DFT results

According to DFT (LDA), cubic AlCu₂Ir [F4̄3m, No. 216] has a N(E) within ~0.2 eV of EF of 0.342 states/eV per atom and a mean Fermi speed of 7.397 10⁵ m/s. According to rSCAN, trigonal GaB₂NSb₂ [P3m1, No. 156] has a formation energy of 0.15 eV per atom. At the DFT-HSE06 level, monoclinic TiS₂ [P2₁/c, No. 14] shows a computed direct band gap of 1.156 eV. At the GFN1-xTB (tight binding) level, orthorhombic B₂PAs [Pmc2₁, No. 26] (+1.2% biaxial strain in the (001) plane) shows a computed direct band gap of 2.420 eV. At the DFT-PBEsol level, In5As4Sb [R3m] shows a C44 of 21.65 GPa, a Poisson's ratio (Voigt–Reuss–Hill average) of 0.302, a HV (empirical estimate) of 3.603 GPa, a polycrystalline longitudinal elastic wave velocity vl of 3.870 km s⁻¹, a S-wave velocity of the polycrystalline material of 2.062 km s⁻¹ and a Debye characteristic temperature from elastic data of 222.1 K. At the HSE06+BSE level, trigonal SnSi₄C₅ [P3m1, No. 156] shows a RI at 589 nm (incl. excitons) of 2.745. According to r2SCAN+rVV10, monoclinic Mo₂WSTe₅ [Cm, No. 8] has a volume of 24.8 Å3/atom. According to PBEsol+SOC, BaLaMnO4 [I4mm] has a N(E) within ~0.2 eV of EF of 0.161 states/eV per atom, a largest local spin magnetic moment μ_spin of 3.574 μB and a largest orbital moment magnitude on any atom of 0.014 μB. At the DFT (LDA) level, Y2PdSn [Amm2] shows a volume of 23.6 Å3/atom. According to AFQMC, trigonal AlB₂As₃ [P3m1, No. 156] has an atomization energy per atom of 4.161 eV per atom. At the PBEsol+DMFT level, half-Heusler IrTiAs shows a computed energy band gap of 0.90 eV. At the r2SCAN+SOC level, CsNa2SbS4 [I-42m] shows a formation energy of -1.02 eV per atom.